First-principles data

ordered Cd₀.₅Zn₀.₅S₀.₇₅Te₀.₂₅ (Pmm2, no. 25) by PBE+D3(BJ) => calculated largest energy gap near the Fermi level 0.512 eV, calculated gap between the highest occupied and lowest unoccupied levels 0.512 eV
Hf2Zr3N5 (C2/m), (100) surface, 13.9 Å film by DFT-PBEsol => E_vac − EF 3.97 eV
(11-20) ordered CdS₀.₅Se₀.₅ surface (P3m1, no. 156), thickness t = 4.3 Å by HSE06+D3(BJ) => calculated VBM–CBM gap 3.17 eV
(11-20) Cd₂NF surface (R-3m, no. 166), thickness t = 6.9 Å by DFT-PBEsol => E_vac − EF 4.55 eV
TiSnSSe₃ (Cm, no. 8), freestanding sheet, 1-layer slab by PBE+D3(BJ) => E_vac − EF 5.63 eV
(1 1 0) zinc-blende Si₀.₅Ge₀.₅ surface, slab thickness 11.8 Å, H-passivated by DFT (r2SCAN) => electron affinity (EA) 3.38 eV
Al₄P₃N (P-43m, no. 215), substitutional Ge on the P site, substituted fraction x = 1/12 by DFT-PBEsol (remark: doubtful: it includes the strain energy of another functional's geometry) => substitutional energy 2.09 eV
Ga3PAs2 (Imm2), (010) surface, 6.0 Å film by DFT-PBE => calculated VBM–CBM gap 0.45 eV